Simulation summary

At the SevenNet-0 (machine-learned potential) level, LaY2ScO6 (space group Cm, #8) shows a formation energy from the elements of -3.5 eV per atom.
At the r2SCAN level, Ti2TaNbC3 (space group R3m, #160) shows a formation energy from the elements of -0.8 eV per atom.
At the optB88-vdW level, Ca8ZnCd3Si4 (space group Pm-3m, #221) (remark: doubtful: it includes the strain energy of another functional's geometry) shows a formation energy from the elements of -0.5 eV per atom.
At the WC level, MoRh3Al2 (space group P4/mmm, #123) (remark: doubtful: it includes the strain energy of another functional's geometry) shows a formation energy from the elements of -0.7 eV per atom.
According to BLYP, MgIrGe (space group P-62m, #189) (remark: doubtful: it includes the strain energy of another functional's geometry) has a formation energy from the elements of -0.3 eV per atom.
At the r2SCAN+D3(BJ) level, Sc3S2 (space group R-3c, #167) shows a formation energy from the elements of -1.7 eV per atom.
At the r2SCAN+rVV10 level, LaY3Te4O4 (space group C2, #5) (remark: doubtful: it includes the strain energy of another functional's geometry) shows a formation energy from the elements of -2.6 eV per atom.
At the BEEF-vdW level, La3Ag2NiGa2Sn (space group Amm2) shows a formation energy from the elements of -0.5 eV per atom.
At the PBEsol level, Ca2MgRh3 (space group P63/mmc) shows a formation energy from the elements of -0.4 eV per atom.
At the r2SCAN level, In7GaAs6Sb2 (space group Pm, #6) shows a formation energy from the elements of -0.3 eV per atom.
At the PET-MAD-S 1.6 (machine-learned potential) level, RbGeF2Cl (space group P21/m, #11) shows a formation energy from the elements of -2.3 eV per atom.
According to rSCAN, MgHgO2 (space group C2/c) (remark: doubtful: it includes the strain energy of another functional's geometry) has a formation energy from the elements of -1.7 eV per atom.
At the HSE06 level, CuInSn2 (space group P4/mmm, #123) (remark: doubtful: it includes the strain energy of another functional's geometry) shows a formation energy from the elements of 0.1 eV per atom.
According to LDA, Fe5Co3 (space group Im-3m, #229) has a formation energy from the elements of 0.0 eV per atom.
At the MACE-MPA-0 (machine-learned potential) level, chromium diboride (space group R-3m, #166) shows a formation energy from the elements of -0.4 eV per atom. Experiment gives CrB2 (P6/mmm) a formation enthalpy of -30 kcal/mol (298 K).
At the r2SCAN level, bismuth scandium oxide (space group R3c, #161) (remark: doubtful: it includes the strain energy of another functional's geometry) shows a formation energy from the elements of -2.6 eV per atom.
According to MACE-MPA-0 (machine-learned potential), YPdGe2 (space group P21/m) has a formation energy from the elements of -0.7 eV per atom.
At the HSE06 level, PdAuAg (space group C2) (remark: doubtful: it includes the strain energy of another functional's geometry) shows a formation energy from the elements of -0.1 eV per atom.
According to SCAN+rVV10, Ga4B2As5Sb (space group P3m1, #156) has a formation energy from the elements of 0.0 eV per atom.
According to r2SCAN+rVV10, Ta6CrRu (space group I4/mmm, #139) has a formation energy from the elements of -0.1 eV per atom.
At the OFR2 level, cobalt sulfoantimonide (space group P21/c, #14) (remark: doubtful: it includes the strain energy of another functional's geometry) shows a formation energy from the elements of -0.5 eV per atom.
According to r2SCAN, Hf3CuC (space group Cmcm, #63) has a formation energy from the elements of -0.6 eV per atom.
At the SCAN level, SrH4N2 (space group I41/amd, #141) (remark: doubtful: it includes the strain energy of another functional's geometry) shows a formation energy from the elements of -0.7 eV per atom. As measured, it has a formation enthalpy of -83.2 kcal/mol, or -0.515 eV/atom (298 K).
According to r2SCAN, Pd5Cu7 (space group C2/m) has a formation energy from the elements of -0.1 eV per atom.